vdW-DF-cx gives the (001) facet of Ir₂Ni intermetallic [I4/mmm] (10.8-Å-thick slab) a surface energy γ of 3.82 J/m^2. HSE06 gives Ta substituting for Ti in TiNiAl5 [R3m] (1 in 4) a DOS within ~0.4 eV of EF of 0.366 states/eV per atom. MACE-MPA-0 (machine-learned potential) predicts that La₃FeAu intermetallic [C2/m] (remark: without LO-TO splitting) has an ω_max(Γ) of 160 1/cm. HSE06 predicts that the neutral Pt vacancy (6-fold site) in strontium calcium platinum boride SrCaPt₈B₂ [P3̄1m] (periodic cell with 36 atoms) has a DOS within ~0.4 eV of EF of 0.370 states/eV per atom.